DFT results

PET-MAD-S 1.6 (machine-learned potential) run on Ag3SnF7 (Cm) finished: V/N = 14.2 A^3/atom
HISS run on LaGeS (P4/nmm) finished: theoretical band gap = 0.00 eV
LDA run on Rb2Sn2PSb (P3m1, No. 156) finished: lowest zone-centre optic mode frequency (negative when imaginary) = 38.06 cm⁻¹
GGA-PBEsol run on La2Rh2AlSi (P4mm, No. 99) finished: elastic tensor component C33 = 88.48 GPa, elastic tensor component C44 = 23.24 GPa, Poisson's ratio ν_H in the Hill approximation = 0.277, isotropic aggregate V_P = 4.222 km s⁻¹, speed of sound (shear waves, polycrystal) = 2.345 km s⁻¹, Debye temperature from elastic wave velocities = 280.7 K